gaseous TeMe(NiPr2), name: (diisopropylamido)(methyl)tellurium by ωB97X-D3(BJ) => Te-C distance (center to ligand) 2.121 Å, Te-N distance 2.003 Å, C-Te-N angle 96 degrees